DFT results

Compound & System & Theory & Change in surface-normal dipole per cell with products adsorbed vs. the pre-reaction surface (outward positive) [e Å] \\
\hline
hydroxylated α-cristobalite SiO₂(101) (4.9 OH/nm², single silanols) & etch step (*O)3SiF + H2S(g) → (*O)2SiF(SH) + *OH (H2S breaking the Si-O back bond), lateral cell size: 1.63 nm² & r2SCAN+rVV10 & 0.11 \\